Calculated properties

formula, symmetry, case, theory, remark, result
Heusler ScCu2In, -, -, r2SCAN+D3(BJ)-ATM+SOC, -, density of states within about 0.2 eV of the Fermi level 0.345 states/eV per atom; mean Fermi velocity 6.210 10⁵ m/s
CdCoCu4O6, Pmm2, -, SevenNet-l3i5 (machine-learned potential), not the ground state, shear modulus (Hill average) 28.17 GPa; Young's modulus (Hill average) 74.38 GPa; Poisson's ratio (Hill average) 0.320; longitudinal speed of sound in a polycrystal 4.082 km/s; transverse speed of sound in a polycrystal 2.100 km/s; elastic Debye temperature 312.0 K
SrAg2S2, P-3m1, -, SevenNet-0 (machine-learned potential), -, volume 22.8 Å³ per atom
Be2Sn2PAs3, C2, under biaxial strain of +1.5% in the (001) plane, r2SCAN, -, volume 22.1 Å³ per atom
Hf2Ir, I4/mcm, -, PET-MAD-S 1.6 (machine-learned potential), -, volume 19.6 Å³ per atom
TiVI6, P-31m, constrained to the ZrVI6 lattice, LDA, -, largest spin moment on one atom 2.089 μB
Mn3AsTe4, I-42m, -, r2SCAN, not the ground state; without LO-TO splitting, highest zone-center phonon frequency 187 cm⁻¹
Ag5Cu, P4/mmm, -, PBEsol, -, resistivity at 300 K 2.1 μΩ cm